Nb₂W₃Mo₂ intermetallic [#166] by r²SCAN → density 13.52 g/cm³, energy above competing phases 1 meV/atom, cohesive energy 6.95 eV/atom, states at Fermi level 0.43 per eV per atom
BIn₁₆O₂₄ [#1], no spin by r²SCAN → density 6.81 g/cm³, cohesive energy 4.52 eV/atom, states at Fermi level 0.073 per eV per atom
cobalt nickel germanide CoNi₃Ge₈ [#221] by r²SCAN → density 7.50 g/cm³, energy above competing phases 49 meV/atom, cohesive energy 4.23 eV/atom, states at Fermi level 0.35 per eV per atom
As₃GaGeZn [#17] by r²SCAN → density 5.29 g/cm³, energy above competing phases 3 meV/atom, cohesive energy 3.09 eV/atom
strontium lutetium hafnium nitride Sr₈LuHf₇N₁₆ [#12] by r2SCANh → density 8.48 g/cm³, energy above competing phases 52 meV/atom
Ba4P2O [Cmce] by r2SCAN+rVV10 → density 4.73 g/cm³, energy above competing phases -14 meV/atom, cohesive energy 4.41 eV/atom
Ti6PdGaN2 [Fm-3m] by r²SCAN → density 5.95 g/cm³, energy above competing phases 37 meV/atom, cohesive energy 5.57 eV/atom, states at Fermi level 0.77 per eV per atom
Nd2Zn15Ge2 [R-3m] by PBEsol → density 7.73 g/cm³, energy above competing phases 52 meV/atom, states at Fermi level 0.26 per eV per atom